Task: estimate the hybrid DFT (HSE06) result for RbBaBiO4 (I4mm).
Answer: computed bandgap energy 2.4 eV

Task: estimate the r2SCAN+rVV10 result for chromium diselenide (CrSe$_{2}$) (R3m).
Answer: C11 123 GPa, C12 36.5 GPa, C13 12.9 GPa, C33 37.3 GPa, C44 10.7 GPa and C14 2.9 GPa

Task: estimate the DFT (r2SCAN) result for VRuRh$_{6}$ (P4/mmm).
Answer: V$_{zz}$ at the V nucleus -0.63 ×10²¹ V/m², V-site field-gradient asymmetry parameter 0.00, absolute value of the nuclear quadrupole coupling constant of vanadium 0.790 MHz, highest nuclear quadrupole resonance frequency of vanadium 0.169 MHz, V$_{zz}$ at the Ru nucleus 1.01 ×10²¹ V/m² and Ru-site field-gradient asymmetry parameter 0.00

Task: estimate the r2SCAN+rVV10 result for NbNiSe$_{3}$ (P2$_{1}$/m).
Answer: average interband ε₂ between 800 and 2500 nm 18